Calculated properties

formula & space group & case & functional & remark & trajectory's peak potential energy above that of the defect-free crystal [eV] \\
\hline
Al1 Sb1 & F-43m & Sb knock-on, primary knock-on atom with 4 bonds to Al, given 14.3 eV of kinetic energy along [1 0.08 0.09], 55° from head-on with a bonded neighbor, aimed 1.6 Å wide of the Al atom 4.9 Å ahead, one 144-atom simulation at 0 K & PBEsol on r2SCAN geometries & not checked against measurements & 10.14 \\
Ga1 In1 O4 Zn1 & - & O knock-on, layered, Ga/Zn-ordered structure, axes b < a < c, bonded to 3 In and 1 Zn, 182-atom cell at 0 K, kicked along [0.54 -0.85 1], 38° from pointing at a bonded neighbour, on a line that passes 0.7 Å from the O atom 4.7 Å ahead, one trajectory after a recoil of 18.8 eV & DFT (r2SCAN) & not checked against measurements; may be off, as a trajectory didn't conserve energy well & 14.78 \\
Ga1 Sb1 & F-43m & Sb knock-on, one simulation of a primary knock-on atom with 4 bonds to gallium, 0 K cell of 144 atoms, launched with 8.29 eV roughly 3° off [-1-1-1] and 3° from head-on toward a bonded neighbor, launch line passing 0.1 Å from the gallium atom 2.6 Å ahead & HSE06 on r2SCAN geometries & not checked against measurements & 6.82 \\
Sb2 Te3 & - & Te knock-on, tetradymite structure, primary knock-on atom coordinated by 3 Sb, 140-atom simulation cell at 0 K with the r2SCAN+rVV10 lattice, Miller-Bravais recoil direction [0.93 -1 0.07 -0.01], 36° from the nearest bond direction, straight-line path passing 1.8 Å from the Sb atom 2.4 Å ahead, single 8.29 eV recoil event & PBEsol on r2SCAN geometries & not checked against measurements & 5.62 \\
Se2 W1 & - & Se knock-on, 2H polytype, 3-fold W-coordinated, 150-atom supercell at 0 K, r2SCAN+rVV10 lattice constants, recoil along [-1 0.04 0.96 0.42], 4° from the nearest bond direction, impact parameter 0.2 Å to the W atom 2.5 Å ahead, single trajectory at a 35.7 eV recoil & DFT (r2SCAN) & not checked against measurements & 27.10 \\